Calculated properties

r2SCAN+rVV10 run on (Zn, Hf) co-doped layered hexagonal AlN with 8.33% Zn and 8.33% Hf on the cation sites, layers held flat, in-plane lattice fixed to that of wurtzite (0001) at +3% biaxial strain, one Al40Zn4Hf4N48 special quasirandom structure finished: mean Bader charge of Al = 2.52 e, mean Bader charge of Zn = 1.14 e, mean Bader charge of Hf = 2.34 e, mean Bader charge of N = -2.39 e
r2SCAN+rVV10 run on monoclinic (P21/c) ZrO2 with Al on 3.12% of the cation sites and V on 3.12% of the cation sites, stress-free, one quasi-random Zr30AlVO64 cell finished: mean Bader charge of Al = 2.60 e, mean Bader charge of Zr = 2.68 e, mean Bader charge of V = 2.36 e, mean Bader charge of O = -1.33 e
r2SCAN+rVV10 run on B1-phase AlN with Be occupying 8.33% and Si occupying 8.33% of cation sites, no applied stress, one SQS realization with cell contents Al40Be4Si4N48 finished: mean Bader charge of Al = 2.55 e, mean Bader charge of Si = 3.17 e, mean Bader charge of Be = 1.75 e, mean Bader charge of N = -2.53 e
r2SCAN+rVV10 run on (Si, C)-codoped zb-AlN (Si on 4.17% of cation sites, C on 4.17% of anion sites), no applied stress, one SQS realization with cell contents Al46Si2C2N46 finished: mean Bader charge of Al = 2.49 e, mean Bader charge of Si = 3.07 e, mean Bader charge of N = -2.49 e, mean Bader charge of C = -3.03 e